First-principles data

crystal  symmetry  system  functional  remark  result
FeSn2  I4/mcm  (101) surface, 10.2 Å film  LDA  not the ground state  total magnetic moment per atom 0.55 μB per atom
CdHgZn2S4  P3m1  (11-20) surface, 6.0 Å film  HSE06@PBE  -  calculated lowest direct bandgap 2.862 eV
Li6SbBi  #166  neutral Li vacancy (next to 1 Bi, 10 Li and 3 Sb), under -0.5% of biaxial strain in the (0001) plane ({111} on the underlying cubic axes), 32-atom cell  GGA-PBEsol  -  calculated maximum gap around the Fermi energy 0.532 eV; calculated HOMO-LUMO energy gap ΔE_HL 0.000 eV
ordered Sn0.2Ge0.8  #12  P replacing Ge (site 1 of 4), 12.5% P  GGA-PBE  -  density of states within about 0.4 eV of the Fermi energy 0.166 states/eV per atom
TiCoGe  #189  -  PET-OMat-S (machine-learned potential)  -  formation energy per atom -0.60 eV per atom
Co3NiCu2  #12  (100) surface, 4.1 Å film  LDA  -  calculated energy band gap 0.00 eV
zinc-blende AlSb  -  (110) surface, 6.6 Å film  PET-OMAD-S (machine-learned potential)  -  surface energy γ 0.62 J m⁻²
ordered Cd0.5Hg0.5S0.5Te0.5  #156  (11-20) surface, 8.7 Å film  PET-MAD-S 1.6 (machine-learned potential)  -  surface energy γ 0.15 J m⁻²